Calculated properties

- gaseous SiCp, name: (cyclopentadienyl)silicon: ωB97M-V without VV10//ωB97X-D3(BJ) (remark: not checked against measurements) average static electronic dipole polarizability 13.8 Å³
- gaseous BBr3(CO), name: tribromo(carbonyl)boron: ωB97M-V without VV10//ωB97X-D3(BJ) (remark: not checked against measurements) average static electronic dipole polarizability 14.0 Å³